DFT results

Task: estimate the r2SCAN meta-GGA result for Zr₃Al₄C₆ [R3̄m].
Answer: real part of the dielectric function at 633 nm 3.3 and ε_2 at 633 nm 6.6

Q: What does r2SCAN meta-GGA give for Pd5AuGa6 [Cmmm]?
A: The real part of the dielectric function at 633 nm is -8.5 and the ε_2 at 633 nm is 14.

Task: estimate the r2SCAN meta-GGA result for TiTaGaC [P6̄m2].
Answer: real part of the dielectric function at 633 nm 4.0 and ε_2 at 633 nm 18

Task: estimate the r2SCAN meta-GGA result for La₂Ni₄PtAs₃ [P4̄m2].
Answer: real part of the dielectric function at 633 nm -0.96 and ε_2 at 633 nm 16

Q: What does r2SCAN meta-GGA give for NbCuAl [Amm2]?
A: The real part of the dielectric function at 633 nm is -3.5 and the ε_2 at 633 nm is 22.

Task: estimate the r2SCAN meta-GGA result for Ba₂Ag₃Au₄In [P4̄m2].
Answer: real part of the dielectric function at 633 nm -11 and ε_2 at 633 nm 18

Q: What does r2SCAN meta-GGA give for Y₅Rh₂Pt₂ [Cmce]?
A: The real part of the dielectric function at 633 nm is -2.7 and the ε_2 at 633 nm is 17.

Task: estimate the r2SCAN meta-GGA result for Mg₆RuZn₁₂ [R3̄].
Answer: real part of the dielectric function at 633 nm -18 and ε_2 at 633 nm 25

Q: What does r2SCAN meta-GGA give for La₃Mg₂Ga₄ [C2/m]?
A: The real part of the dielectric function at 633 nm is 4.2 and the ε_2 at 633 nm is 22.

Q: What does r2SCAN meta-GGA give for SrIr₂GeAs [I4mm]?
A: The real part of the dielectric function at 633 nm is 5.5 and the ε_2 at 633 nm is 15.

Q: What does r2SCAN meta-GGA give for NbWMo₂ [P4/mmm]?
A: The real part of the dielectric function at 633 nm is -2.8 and the ε_2 at 633 nm is 24.

Q: What does r2SCAN meta-GGA give for TaNb₂W₂Mo₄ [C2/m]?
A: The real part of the dielectric function at 633 nm is -3.8 and the ε_2 at 633 nm is 26.